## RbSr3AsSe2 (space group P4/mmm)
r²SCAN+rVV10 results
computed band gap: 0.0 eV

## RuNi (space group R-3m), +1.6% biaxial strain in (0001), no Poisson relaxation
SCAN results
density of states within about 0.2 eV of the Fermi level: 1.107 states/eV per atom
mean Fermi velocity: 4.346 10⁵ m/s